B at the Σ5 (210)[001] symmetric tilt grain boundary of Rh (fcc), 1.24 solute atoms/nm² by r2SCAN (remark: this method missed its lab check) -> energy change on moving the solute from its most stable bulk Rh site to the most stable segregation site (negative if bound) -1.20 eV
Ti5CuSb3 (P63/mcm), relaxed using the r2SCAN functional by r2SCAN + spin-orbit coupling -> areal ballistic conductance for transport normal to the (0001) plane 0.436 ×10¹⁵ S/m², areal ballistic conductance for transport normal to the (10-10) plane 0.249 ×10¹⁵ S/m², areal ballistic conductance for transport normal to the (11-20) plane 0.252 ×10¹⁵ S/m², areal ballistic conductance for transport normal to the (10-11) plane 0.388 ×10¹⁵ S/m²
cyclic adsorbate cyclo[C(CH2CH3)CH2CH2CHCHCH] on a Mo(111) slab by detailed balance with unit sticking on rev-vdW-DF2 (remark: this method missed its lab check on binding energies) -> log10 k_des (s⁻¹) at 200 °C -9.0, log10 k_des (s⁻¹) at 300 °C -4.1, log10 k_des (s⁻¹) at 400 °C -0.8
Cu2O(100) surface bearing 5.6 bridging OH groups per nm², representing the native oxide of copper, reaction Mo(C6H6)2 → Mo(C6H6)* + C6H6, cell footprint 1.43 nm² by optB88-vdW//r2SCAN+rVV10 (remark: r2SCAN+rVV10 missed its lab check on barriers; a higher saddle may lie on the way; a lower path may exist; a structure isn't fully relaxed; an unconfirmed saddle; its electronic state is in doubt) -> transition-state energy relative to the separated reactants 0.62 eV
hydrogen interstitial in low-density a-InGaZnO4 with a density of 5.53 g cm⁻³, independent structural model 5 with 168 atoms by r2SCAN (remark: a learned potential made the glass; not checked against measurements; the RPA puts such levels lower in energy) -> +1/-1 charge-state transition level measured downward from the CBM (each charge at its preferred site, non-hydride configurations excluded at -1) -0.82 eV, trap depth below EC of the (+1/-1) level, with the energetically preferred site taken for each charge -0.59 eV
gas-phase reaction Te(OtBu)2 + NH3 → Te(NH2)(OtBu) + tBuOH by transition-state theory on PBE0-D3(BJ) (remark: not checked against measurements; the barrier from the reactants' complex may be much higher) -> log10 of the rate per molecule in s⁻¹ at a co-reactant partial pressure of 100 Pa and 200 °C -6.7, log10 of the rate per molecule in s⁻¹ at a co-reactant partial pressure of 100 Pa and 300 °C -5.1, log10 of the rate per molecule in s⁻¹ at a co-reactant partial pressure of 100 Pa and 400 °C -4.0
La substituting for Hf paired with an O vacancy at the 180° domain wall on (100) in polar orthorhombic (Pca2₁) Hf0.5Zr0.5O2, tetragonal pattern maintained, in-register polar layers, cation planes alternating along the c axis, defect charge +1, sites (0, 0, 0) and (0.25, -0.25, -0.25) in nonpolar parent coordinates, O site with CN = 3, DW area per defect 51 Å² by PBEsol on r2SCAN+rVV10 geometries (remark: not checked against measurements; the wall slides freely from some places; the fixed cell favours places midway through a step; the wall is held partway through a step, so it depends on the defects' spacing; uncorrected for its images' field, which can attract the wall) -> defect–wall interaction energy, with attraction counted as positive 0.303 eV
gaseous (N,N'-diisopropylacetamidinato)copper dimer ([Cu(iPr-amd)]2), N atom (bonded to 2 C and Cu; one of 4 alike), isolated gas-phase molecule by PBEsol ΔSCF on r2SCAN+rVV10 geometries (remark: its lab check passed, but lacked some of these elements) -> N 1s XPS binding energy on the vacuum scale with single-line experimental calibration 403.17 eV, N 1s binding energy shift relative to N bonded to 3 H in gas-phase NH3 -2.35 eV
Sr-site-substituted SrTiO3 in the perovskite structure (1 Ca per 8 f.u.), stress-free, space group P1, pseudocubic axes a ≤ b ≤ c by r2SCAN+rVV10 (remark: this method missed its lab check; functionals disagree on whether it's polar; the cell is polar, so this may be a frozen ferroelectric's response; omits the quantum motion that keeps real SrTiO3 non-polar) -> wavenumber of the soft transverse optical phonon polarised along a 57 cm⁻¹, b-axis soft-mode frequency 57 cm⁻¹, soft-mode frequency along the c axis 43 cm⁻¹, proportion of the ionic dielectric response along a arising from the soft phonon 0.18, b-axis soft-mode contribution normalized to the b-axis ionic dielectric constant 0.16, fraction of the c-axis ionic permittivity due to the soft mode 0.32
isolated system of one neutral arsenic atom and one neutral technetium atom, energetically most favorable electronic state identified by scalar-relativistic r2SCAN -> gap from the lowest to the next electron configuration found with the atoms 0.3 Å apart 0.88 eV, gap from the lowest to the next electron configuration found with the atoms 0.4 Å apart 0.95 eV, gap from the lowest to the next electron configuration found with the atoms 0.45 Å apart 0.33 eV, gap from the lowest to the next electron configuration found with the atoms 0.5 Å apart 0.40 eV, gap from the lowest to the next electron configuration found with the atoms 0.6 Å apart 0.97 eV, gap from the lowest to the next electron configuration found with the atoms 0.8 Å apart 0.71 eV
amorphous mixed oxide of indium, gallium and zinc in the atomic proportions 5:1:3, O atom (bonded to 3 In and 1 Zn; 2.96 Å from the defect) at interstitial H (charge -1; as H on metal; nearest metals Zn at 1.7 Å, In at 1.9 Å, In at 2.9 Å, Zn at 3.1 Å and In at 3.5 Å) by LAK on r2SCAN geometries (remark: such values missed their lab check; a learned potential made the glass; usually not the lowest form at this charge; includes a lasting rearrangement of the glass) -> ¹⁷O quadrupolar coupling constant C_Q 1.59 MHz
step Al(N(CH3)2)(CH3)2* → Al(CH3)2* + N(CH3)2* on the Al/Sc-terminated Al3Sc(111) surface by RPBE//rev-vdW-DF2 (remark: this method puts whole depositions too far uphill) -> ΔE of reaction with adsorbates at infinite separation 0.11 eV